First-principles data

## Ba3HfZrO7 (Cmcm)
vdW-DF-cx results
remark: doubtful: it includes the strain energy of another functional's geometry
energy relative to the composition-weighted average of Ba3Hf2O7 and Ba3Zr2O7 in their I4/mmm forms: -0.287 meV/atom